{"compound": "amorphous InGaZnO4", "system": "H atom (neighbours Zn at 1.87 Å (which has 3 O), In at 1.87 Å (4 O); nearest O at 2.81 and 2.85 Å) at an O vacancy holding one H (charge +1; as H on metal; the missing O was bonded to 2 In and 2 Zn; nearest metals Zn at 1.9 Å, In at 2.0 Å, In at 2.4 Å, Zn at 2.5 Å and Zn at 3.8 Å)", "method": "LAK on r²SCAN geometries", "remark": "such values missed their lab check, which had only other elements; a learned potential made the glass", "²H quadrupole coupling C_Q (eQV_zz/h) [MHz]": 0.060, "η (EFG)": 0.07}
{"compound": "amorphous In-Ga-Zn oxide (In:Ga:Zn = 3:1:1)", "system": "H atom (neighbours Zn at 1.86 Å (which has 4 O), In at 1.97 Å (4 O); nearest O at 2.81 and 2.84 Å) at an O vacancy holding one H (charge +1; as H on metal; the missing O was bonded to 2 In and 2 Zn; nearest metals Zn at 1.8 Å, In at 2.2 Å, Zn at 2.6 Å, In at 3.1 Å and Ga at 3.1 Å)", "method": "r2SCAN meta-GGA", "remark": "such values missed their lab check, which had only other elements; a learned potential made the glass", "²H quadrupole coupling C_Q (eQV_zz/h) [MHz]": 0.046, "η (EFG)": 0.07}
{"compound": "In-Ga-Zn oxide (amorphous, 2:1:3 metal atomic ratio)", "system": "H atom (neighbours Zn at 1.76 Å (which has 3 O), In at 1.79 Å (4 O); nearest O at 2.65 and 2.90 Å) at an O vacancy holding one H (charge -1; as H on metal; the missing O was bonded to 2 In and 2 Zn; nearest metals Zn at 1.9 Å, In at 1.9 Å, Zn at 2.3 Å, In at 2.6 Å and Zn at 3.7 Å)", "method": "HSE06 on r²SCAN geometries", "remark": "such values missed their lab check, which had only other elements; a learned potential made the glass; it may ionize in a larger cell; metals trap two of the electrons, and in HSE06 such forms are almost never as stable as charge +1", "²H quadrupole coupling C_Q (eQV_zz/h) [MHz]": 0.066, "η (EFG)": 0.28}
{"compound": "amorphous In-Ga-Zn oxide (In:Ga:Zn = 2:2:1)", "system": "H atom (of a hydroxyl; nearest O at 0.976 and 2.04 Å; its O has Zn at 2.00 Å (which has 4 O), In at 2.18 Å (6 O)) at interstitial H (charge +1; as a hydroxyl; nearest metals Zn at 2.4 Å, Zn at 2.4 Å, In at 2.7 Å, In at 3.4 Å and Ga at 3.5 Å)", "method": "LAK on r²SCAN geometries", "remark": "such values missed their lab check, which had only other elements; a learned potential made the glass", "²H quadrupole coupling C_Q (eQV_zz/h) [MHz]": 0.264, "η (EFG)": 0.07}
{"compound": "In-Ga-Zn oxide (amorphous, 1:3:2 metal atomic ratio)", "system": "H atom (neighbours In at 1.79 Å (which has 3 O), In at 1.79 Å (5 O); nearest O at 2.36 and 2.54 Å) at an O vacancy holding two H (charge 0; as two H on metals; the missing O was bonded to 2 In, 1 Ga and 1 Zn; nearest metals In at 1.6 Å, Ga at 1.8 Å, Zn at 2.7 Å, In at 3.3 Å and Ga at 3.8 Å)", "method": "LAK on r²SCAN geometries", "remark": "such values missed their lab check, which had only other elements; a learned potential made the glass; the structure isn't a minimum in HSE06; includes a lasting rearrangement of the glass", "²H quadrupole coupling C_Q (eQV_zz/h) [MHz]": 0.084, "η (EFG)": 0.34}
{"compound": "amorphous In-Ga-Zn oxide (In:Ga:Zn = 1:1:2)", "system": "H atom (neighbours Ga at 1.58 Å (which has 3 O), Zn at 2.09 Å (4 O); nearest O at 2.68 and 2.85 Å) at interstitial H (charge -1; as H on metal; nearest metals Ga at 1.6 Å, Zn at 2.1 Å, Zn at 3.0 Å, In at 3.2 Å and Zn at 3.3 Å)", "method": "LAK on r²SCAN geometries", "remark": "such values missed their lab check, which had only other elements; a learned potential made the glass; usually not the lowest form at this charge; includes a lasting rearrangement of the glass", "²H quadrupole coupling C_Q (eQV_zz/h) [MHz]": 0.075, "η (EFG)": 0.14}
{"compound": "In-Ga-Zn oxide (amorphous, 4:2:3 metal atomic ratio)", "system": "H atom (of a hydroxyl; nearest O at 0.978 and 2.14 Å; its O has Zn at 2.02 Å (which has 3 O), Zn at 2.06 Å (5 O), In at 2.29 Å (5 O)) at interstitial H (charge -1; as a hydroxyl; nearest metals Zn at 2.3 Å, Zn at 2.3 Å, Zn at 2.5 Å, In at 2.7 Å and In at 3.1 Å)", "method": "LAK on r²SCAN geometries", "remark": "such values missed their lab check, which had only other elements; a learned potential made the glass; it may ionize in a larger cell; metals trap two of the electrons, and in HSE06 such forms are almost never as stable as charge +1", "²H quadrupole coupling C_Q (eQV_zz/h) [MHz]": 0.258, "η (EFG)": 0.01}
{"compound": "In-Ga-Zn oxide (amorphous, 1:3:6 metal atomic ratio)", "system": "H atom (neighbours Zn at 1.70 Å (which has 3 O), Zn at 1.75 Å (3 O); nearest O at 2.55 and 2.65 Å) at interstitial H (charge -1; as H on metal; nearest metals Zn at 1.7 Å, Zn at 1.7 Å, Zn at 2.9 Å, Ga at 3.0 Å and Zn at 3.3 Å)", "method": "r2SCAN meta-GGA", "remark": "such values missed their lab check, which had only other elements; a learned potential made the glass; usually not the lowest form at this charge; includes a lasting rearrangement of the glass", "²H quadrupole coupling C_Q (eQV_zz/h) [MHz]": 0.060, "η (EFG)": 0.18}
{"compound": "amorphous In-Ga-Zn oxide (In:Ga:Zn = 2:3:1)", "system": "H atom (neighbours Ga at 1.78 Å (which has 5 O), In at 1.99 Å (5 O); nearest O at 2.46 and 2.48 Å) at interstitial H (charge -1; as H on metal; nearest metals Ga at 1.8 Å, In at 2.0 Å, Ga at 2.8 Å, Ga at 3.0 Å and Ga at 3.2 Å)", "method": "r2SCAN meta-GGA", "remark": "such values missed their lab check, which had only other elements; a learned potential made the glass; usually not the lowest form at this charge", "²H quadrupole coupling C_Q (eQV_zz/h) [MHz]": 0.031, "η (EFG)": 0.70}
{"compound": "In-Ga-Zn oxide (amorphous, 2:1:1 metal atomic ratio)", "system": "H atom (neighbours In at 1.74 Å (which has 4 O); nearest O at 2.37 and 2.73 Å) at interstitial H (charge -1; as H on metal; nearest metals In at 1.7 Å, Zn at 2.3 Å, Ga at 3.0 Å, In at 3.4 Å and In at 3.4 Å)", "method": "LAK on r²SCAN geometries", "remark": "such values missed their lab check, which had only other elements; a learned potential made the glass; usually not the lowest form at this charge", "²H quadrupole coupling C_Q (eQV_zz/h) [MHz]": 0.063, "η (EFG)": 0.10}
{"compound": "amorphous Ga-Zn oxide (Ga:Zn = 1:2)", "system": "H atom (of a hydroxyl; nearest O at 1.033 and 1.43 Å; its O has Zn at 1.98 Å (which has 3 O), Zn at 2.05 Å (5 O), Ga at 2.26 Å (4 O)) at interstitial H (charge -1; as a hydroxyl; nearest metals Zn at 2.3 Å, Zn at 2.4 Å, Ga at 2.6 Å, Ga at 2.6 Å and Ga at 2.9 Å)", "method": "LAK on r²SCAN geometries", "remark": "such values missed their lab check, which had only other elements; a learned potential made the glass; metals trap two of the electrons, and in HSE06 such forms are almost never as stable as charge +1", "²H quadrupole coupling C_Q (eQV_zz/h) [MHz]": 0.125, "η (EFG)": 0.06}
{"compound": "In-Ga-Zn oxide (amorphous, 10:1:1 metal atomic ratio)", "system": "H atom (of a hydroxyl; nearest O at 1.033 and 1.49 Å; its O has Ga at 1.99 Å (which has 5 O), In at 2.23 Å (4 O), In at 2.33 Å (6 O)) at an O vacancy holding two H (charge +2; as one H on metal and a hydroxyl; the missing O was bonded to 3 In and 1 Zn; nearest metals In at 1.9 Å, In at 2.3 Å, Zn at 2.6 Å, In at 2.8 Å and In at 3.4 Å)", "method": "r2SCAN meta-GGA", "remark": "such values missed their lab check, which had only other elements; a learned potential made the glass", "²H quadrupole coupling C_Q (eQV_zz/h) [MHz]": 0.127, "η (EFG)": 0.04}
{"compound": "In-Ga-Zn oxide (amorphous, 1:2:1 metal atomic ratio)", "system": "H atom (neighbours Ga at 1.58 Å (which has 3 O); nearest O at 2.49 and 2.67 Å) at an O vacancy holding one H (charge -1; as H on metal; the missing O was bonded to 1 In and 2 Ga; nearest metals Ga at 1.9 Å, In at 2.5 Å, Ga at 2.7 Å, In at 3.0 Å and In at 3.6 Å)", "method": "HSE06 on r²SCAN geometries", "remark": "such values missed their lab check, which had only other elements; a learned potential made the glass; metals trap two of the electrons, and in HSE06 such forms are almost never as stable as charge +1; includes a lasting rearrangement of the glass", "²H quadrupole coupling C_Q (eQV_zz/h) [MHz]": 0.069, "η (EFG)": 0.03}
{"compound": "amorphous In2O3", "system": "H atom (neighbours In at 1.85 Å (which has 5 O), In at 1.89 Å (4 O); nearest O at 2.66 and 2.80 Å) at an O vacancy holding one H (charge +1; as H on metal; the missing O was bonded to 3 In; nearest metals In at 1.6 Å, In at 2.2 Å, In at 2.4 Å, In at 3.1 Å and In at 3.8 Å)", "method": "LAK on r²SCAN geometries", "remark": "such values missed their lab check, which had only other elements; a learned potential made the glass; includes a lasting rearrangement of the glass", "²H quadrupole coupling C_Q (eQV_zz/h) [MHz]": 0.065, "η (EFG)": 0.34}
{"compound": "amorphous indium-gallium oxide (1:1 In:Ga)", "system": "H atom (of a hydroxyl; nearest O at 0.970 and 2.25 Å; its O has Ga at 1.94 Å (which has 4 O), In at 2.15 Å (5 O)) at interstitial H (charge -1; as a hydroxyl; nearest metals Ga at 2.4 Å, In at 2.6 Å, Ga at 2.9 Å, Ga at 3.0 Å and Ga at 3.1 Å)", "method": "LAK on r²SCAN geometries", "remark": "such values missed their lab check, which had only other elements; a learned potential made the glass; metals trap two of the electrons, and in HSE06 such forms are almost never as stable as charge +1; includes a lasting rearrangement of the glass", "²H quadrupole coupling C_Q (eQV_zz/h) [MHz]": 0.285, "η (EFG)": 0.04}
{"compound": "In-Ga-Zn oxide (amorphous, 2:1:2 metal atomic ratio)", "system": "H atom (neighbours In at 1.81 Å (which has 5 O), In at 2.00 Å (5 O); nearest O at 2.43 and 2.63 Å) at interstitial H (charge -1; as H on metal; nearest metals In at 1.8 Å, In at 2.0 Å, In at 3.0 Å, Ga at 3.0 Å and Zn at 3.2 Å)", "method": "LAK on r²SCAN geometries", "remark": "such values missed their lab check, which had only other elements; a learned potential made the glass; usually not the lowest form at this charge", "²H quadrupole coupling C_Q (eQV_zz/h) [MHz]": 0.044, "η (EFG)": 0.70}
{"compound": "In-Ga-Zn oxide (amorphous, 3:2:1 metal atomic ratio)", "system": "H atom (of a hydroxyl; nearest O at 0.985 and 1.75 Å; its O has In at 2.15 Å (which has 6 O), In at 2.19 Å (5 O), Zn at 2.42 Å (5 O)) at interstitial H (charge +1; as a hydroxyl; nearest metals In at 2.4 Å, In at 2.6 Å, Ga at 2.6 Å, Ga at 2.6 Å and Zn at 2.7 Å)", "method": "HSE06 on r²SCAN geometries", "remark": "such values missed their lab check, which had only other elements; a learned potential made the glass", "²H quadrupole coupling C_Q (eQV_zz/h) [MHz]": 0.233, "η (EFG)": 0.07}
{"compound": "amorphous In-Zn oxide (In:Zn = 1:1)", "system": "H atom (of a hydroxyl; nearest O at 0.993 and 1.67 Å; its O has Zn at 2.02 Å (which has 4 O), In at 2.19 Å (6 O)) at interstitial H (charge -1; as a hydroxyl; nearest metals Zn at 2.5 Å, Zn at 2.5 Å, Zn at 2.6 Å, In at 2.6 Å and In at 2.6 Å)", "method": "HSE06 on r²SCAN geometries", "remark": "such values missed their lab check, which had only other elements; a learned potential made the glass; metals trap two of the electrons, and in HSE06 such forms are almost never as stable as charge +1", "²H quadrupole coupling C_Q (eQV_zz/h) [MHz]": 0.207, "η (EFG)": 0.03}
{"compound": "amorphous In-Zn oxide (In:Zn = 2:1)", "system": "H atom (of a hydroxyl; nearest O at 0.980 and 2.07 Å; its O has Zn at 2.14 Å (which has 5 O), In at 2.17 Å (6 O), In at 2.22 Å (6 O)) at interstitial H (charge +1; as a hydroxyl; nearest metals In at 2.6 Å, In at 2.6 Å, Zn at 2.7 Å, Zn at 2.8 Å and Zn at 3.0 Å)", "method": "LAK on r²SCAN geometries", "remark": "such values missed their lab check, which had only other elements; a learned potential made the glass; includes a lasting rearrangement of the glass", "²H quadrupole coupling C_Q (eQV_zz/h) [MHz]": 0.250, "η (EFG)": 0.05}
{"compound": "amorphous In-Ga-Zn oxide (In:Ga:Zn = 5:1:3)", "system": "H atom (neighbours In at 1.88 Å (which has 5 O); nearest O at 2.68 and 2.91 Å) at an O vacancy holding two H (charge 0; as two H on metals; the missing O was bonded to 3 In and 1 Zn; nearest metals In at 1.9 Å, In at 2.5 Å, In at 2.5 Å, Zn at 2.6 Å and In at 3.6 Å)", "method": "HSE06 on r²SCAN geometries", "remark": "such values missed their lab check, which had only other elements; a learned potential made the glass", "²H quadrupole coupling C_Q (eQV_zz/h) [MHz]": 0.035, "η (EFG)": 0.09}
{"compound": "In-Ga-Zn oxide (amorphous, 3:1:2 metal atomic ratio)", "system": "H atom (neighbours Zn at 1.77 Å (which has 4 O), In at 1.88 Å (5 O); nearest O at 2.40 and 2.66 Å) at interstitial H (charge -1; as H on metal; nearest metals Zn at 1.8 Å, In at 1.9 Å, Zn at 2.5 Å, In at 2.7 Å and Ga at 3.3 Å)", "method": "LAK on r²SCAN geometries", "remark": "such values missed their lab check, which had only other elements; a learned potential made the glass; usually not the lowest form at this charge; includes a lasting rearrangement of the glass", "²H quadrupole coupling C_Q (eQV_zz/h) [MHz]": 0.059, "η (EFG)": 0.27}
{"compound": "In-Ga-Zn oxide (amorphous, 1:1:4 metal atomic ratio)", "system": "H atom (neighbours Zn at 1.63 Å (which has 3 O), Zn at 1.67 Å (3 O); nearest O at 2.41 and 2.85 Å) at an O vacancy holding one H (charge -1; as H on metal; the missing O was bonded to 1 Ga and 2 Zn; nearest metals Zn at 1.6 Å, Zn at 1.7 Å, Zn at 2.1 Å, Zn at 2.2 Å and Zn at 3.3 Å)", "method": "LAK on r²SCAN geometries", "remark": "such values missed their lab check, which had only other elements; a learned potential made the glass; it may ionize in a larger cell; metals trap two of the electrons, and in HSE06 such forms are almost never as stable as charge +1; includes a lasting rearrangement of the glass", "²H quadrupole coupling C_Q (eQV_zz/h) [MHz]": 0.081, "η (EFG)": 0.20}